First-principles data

crystal, symmetry, case, functional, remark, result, expt.
orthorhombic ordered GeSe0.25Te0.75, Cmmm, -, revTPSS, doubtful: the gap is so narrow that the bands may be crossed or inverted, theoretical smallest direct gap 0.129 eV, -
tetragonal FeSi2 (iron disilicide), P42/mnm, -, PBE0, -, theoretical smallest direct gap 2.615 eV, "FeSi2 (β, Cmce): smallest direct gap = 0.87 eV (298 K, optical measurements)"
tetragonal AlBP2, P-4m2, -, r2SCAN, -, theoretical smallest direct gap 1.047 eV, -
rhombohedral CaZnAsH, R-3m, -, N12, -, theoretical smallest direct gap 1.798 eV, -
rhombohedral NaAg2ScCl6, R-3, -1% uniaxial deformation along [1-100], DD-r²SCANH, -, theoretical smallest direct gap 6.141 eV, -
rhombohedral ScBiS3, R3c, +0.8% uniaxial deformation along [1-100], r²SCANh, -, theoretical smallest direct gap 2.501 eV; strain-induced change in total energy 0.311 meV/atom; applied uniaxial stress (σ > 0 for tension) 0.516 GPa, -
orthorhombic Rb3TaS2Se2, Fmm2, -, HSE06, -, theoretical smallest direct gap 3.292 eV, -
trigonal SrIr2P2, P3221, -, PBE0-1/3, -, theoretical smallest direct gap 1.500 eV, -
tetragonal Hf2N2O, I4/mmm, -, HSE06, -, theoretical smallest direct gap 3.367 eV, -
trigonal In5GaSe3S3, P3m1, +0.75% equibiaxial strain in (0001), rMGGAC, -, theoretical smallest direct gap 1.613 eV, -
tetragonal ordered Rb0.5Na0.5CdP, P4mm, -, WC, -, theoretical smallest direct gap 0.195 eV, -
orthorhombic Hf3PbO8, Immm, "(001) biaxial strain, ε_∥ = -3%, ε_⊥ = 0", HSE12, -, theoretical smallest direct gap 4.085 eV, -
RbAlPH, P63mc, -1.5% biaxial strain in the (0001) plane, TASK, -, theoretical smallest direct gap 3.900 eV, -
tetragonal ordered Ge0.125Si0.875, P-4m2, "ε = -4.5% along [001], all other strain components zero", HSEsol, -, theoretical smallest direct gap 0.609 eV, -
K3BrI2, P-3m1, -, HSE12, -, theoretical smallest direct gap 5.129 eV, -
α-tin monosulfide, Pnma, "(100) biaxial strain, ε_∥ = +3%, ε_⊥ = 0", GW (G0W0@HSE06), doubtful: the result may owe much to the strain of another method's geometry, theoretical smallest direct gap 2.128 eV, "unstrained SnS (orthorhombic, Pnma): smallest direct gap = 1.3 eV"